Computed values

| formula | symmetry | theory | result |
|---|---|---|---|
| CrScSnV | F-43m | r²SCAN | bulk modulus K 94 GPa |
| Ag₃Ge₂P₆Si₃ (110) | I-43m | r²SCAN | E_vac − E_VBM 5.3 eV |